First-principles data

* titanite-type CaAlSiO4F: DFT-r2SCAN elastic stiffness C44 53.4 GPa, elastic stiffness C55 101 GPa, elastic stiffness C66 92.6 GPa, elastic stiffness C15 54.4 GPa, elastic stiffness C25 7.0 GPa, elastic stiffness C35 4.7 GPa
* BaAg2RuBr8 (P-1): r²SCAN+rVV10 formation energy per atom -0.9 eV/atom
* Pt2NiAl (I4/mmm): DFT-r2SCAN net magnetization 0.21 T, electron spin polarisation at ε_F -56 %
* LaBSe3 (Pna21): DFT-r2SCAN m_e* along c 2.3 m₀, a-axis electron effective mass 2.5 m₀, electron effective mass along b 3.8 m₀
* Lu2Cu2O2SeS (P4mm): DFT-r2SCAN distance to the convex hull 69 meV per atom, cohesive energy E_c 5.60 eV/atom, D_calc 8.48 g/cm3
* HfTi2Ni9 (P4/mmm): DFT-r2SCAN N(E_F) 0.16 per eV per atom
* MnCoPtZn (F-43m): DFT-r2SCAN volume-normalised absorption cross-section of a small spherical particle in water over 400–700 nm 13 μm²/μm³, volume-normalised absorption cross-section of a small spherical particle in water over 700–1350 nm 4.8 μm²/μm³
* Zr3Pd2Zn (P4/mmm): DFT-r2SCAN formation energy per atom -0.5 eV/atom